B2CS (#122)
functional: SevenNet-l3i5 (machine-learned potential)
bulk modulus: 198 GPa